Simulation summary

compound & space group & system & method & remark & result & measured \\
\hline
Pd$_5$PtB$_4$ & C2, no. 5 & - & DFT (PBEsol) & - & bulk modulus 200 GPa & - \\
TiRhPtAu & I-4m2, no. 119 & - & PET-MAD-S 1.6 (machine-learned potential) & - & volume 15.3 Å³/atom & - \\
MgZnSe2 & P3m1 & P substituting for Se (next to 1 Mg and 3 Zn), 1 in 18 & HSE03 & doubtful & net spin moment of the cell 1 μB & - \\
Au$_6$AgIn$_2$Sb & Cm, no. 8 & neutral vacancy on the gold sublattice (V$_{Au}$) (next to 1 Ag, 5 Au, 3 In and 1 Sb), 30-atom cell & HSEsol & - & density of states within about 0.4 eV of the Fermi level 0.275 states/eV per atom & - \\
Sc$_4$InGaN$_2$ & P-6m2, no. 187 & neutral gallium-on-nitrogen antisite defect (Ga$_{N}$), 32-atom cell & r2SCAN meta-GGA & - & density of states within about 0.4 eV of the Fermi level 0.510 states/eV per atom & - \\
Fe2Co2Pd4AsP3 & Fmm2 & - & HSE06 hybrid DFT & - & formation energy -0.29 eV/atom & - \\
inverse perovskite La$_3$InO & - & neutral vacancy on the lanthanum sublattice (V$_{La}$), 40-atom cell, from the pure elements & HSE06 hybrid DFT & doubtful: it includes the strain energy of another functional's geometry & formation energy 1.53 eV & - \\
La$_2$CoRhO$_6$ & R-3, no. 148 & (11-20)-oriented surface, 5.6 Å film & PET-OMat-S (machine-learned potential) & - & surface energy 0.94 J/m2 & - \\
B2 NiMn & Pm-3m & Ag substituting for Mn, 1 in 16 & r2SCAN meta-GGA & - & density of states within about 0.4 eV of the Fermi level 0.435 states/eV per atom; spin polarisation near the Fermi level -28.00 %; net spin moment of the cell 71.64 μB; largest spin moment on one atom 3.868 μB & - \\
Ta$_4$Mo & I4/m, no. 87 & (100)-oriented surface, 10.9 Å film & DFT (PBEsol) & - & density of states within about 0.2 eV of the Fermi level 1.034 states/eV per atom & - \\
YZrN$_2$ & P4/mmm, no. 123 & (110)-oriented surface, 9.4 Å film & HSE06 hybrid DFT & doubtful: it includes the strain energy of another functional's geometry & surface energy 1.19 J/m2 & - \\
HgZnSe$_2$ & Pna2$_1$, no. 33 & (100)-oriented surface, 3.6 Å film & HLE16 & - & electron affinity 4.88 eV & - \\
Pb2HfNbO6 & Fm-3m & - & r2SCAN meta-GGA & - & formation energy -2.50 eV/atom & - \\
Nb$_4$GeC$_2$Sb & P-6m2, no. 187 & (11-20)-oriented surface, 8.2 Å film & BEEF-vdW & - & density of states within about 0.2 eV of the Fermi level 0.706 states/eV per atom & - \\
B$_4$PAsSb$_2$ & R3m, no. 160 & (11-20)-oriented surface, 7.0 Å film & r2SCAN meta-GGA & - & electron affinity 4.64 eV & - \\
zirconium monosulfide (ZrS) & P4/nmm, no. 129 & - & DFT-LDA & - & density of states within about 0.4 eV of the Fermi level 0.605 states/eV per atom & - \\
indium oxide (In$_2$O$_3$) & R-3, no. 148 & (11-20)-oriented surface, 8.3 Å film & r2SCAN meta-GGA & - & electron affinity 5.42 eV & In2O3 (Ia-3): electron affinity = 4.5 eV \\
blue gold (AuIn$_2$) & - & mercury incorporated on the indium sublattice (Hg$_{In}$), 1 in 16 & HSE12 & - & density of states within about 0.4 eV of the Fermi level 0.268 states/eV per atom & - \\
AgCu$_2$I$_4$ & I-4, no. 82 & - & r2SCAN+SOC & - & density of states within about 0.4 eV of the Fermi level 0.679 states/eV per atom & - \\
CoGa$_4$Al & I4/mcm, no. 140 & neutral vacancy on the cobalt sublattice (V$_{Co}$), 24-atom cell, from the pure elements & r2SCAN meta-GGA & - & formation energy 1.75 eV & - \\
Si$_2$As$_2$O & Cmc2$_1$, no. 36 & - & B3LYP & - & onset of strong absorption (10 per μm) 3.549 eV; reflectance at 589 nm 23.20 %; refractive index at 589 nm 2.858; extinction coefficient at 589 nm 0.000; refractive index at 193 nm 2.319; extinction coefficient at 193 nm 2.243 & - \\
CdHgS2 & I-42d & (110) surface, 4.1 Å film & HSE06 hybrid DFT & - & electron affinity 3.79 eV & - \\
CdZn$_5$Se$_6$ & Cm, no. 8 & phosphorus incorporated on the selenium sublattice (P$_{Se}$) (site 1 of 6), 1 in 18 & HSE06 hybrid DFT & doubtful: it includes the strain energy of another functional's geometry & substitution energy 2.61 eV & - \\
Sc$_3$Cu$_2$Zn & P-3m1, no. 164 & neutral oxygen in an interstitial position (O$_{i}$), 36-atom cell, from the pure elements & DFT (PBEsol) & - & formation energy -4.25 eV & - \\